First-principles data

At the hybrid DFT (HSE06) level, IrRhZnAl (space group F-43m, cubic) shows a lowest zone-center optical phonon frequency (negative if imaginary) of 187.2 cm-1.